Crystal	Symmetry	Theory	Result
Cs2RbNbTe4	I-42m	r2SCAN+rVV10	field gradient Vzz (Cs) -10.2 ×10²¹ V/m²; field gradient's asymmetry (Cs) 0.25; quadrupole coupling size (Cs) 0.842 MHz; highest NQR line (Cs) 0.179 MHz; field gradient Vzz (Rb) -5.64 ×10²¹ V/m²; field gradient's asymmetry (Rb) 0.00
BaAg2GeSe2S2	#5	r2SCAN+rVV10	field gradient Vzz (Ge) 1.54 ×10²¹ V/m²; field gradient's asymmetry (Ge) 0.32; quadrupole coupling size (Ge) 7.30 MHz; highest NQR line (Ge) 1.21 MHz; field gradient Vzz (Se) 28.7 ×10²¹ V/m²; field gradient's asymmetry (Se) 0.69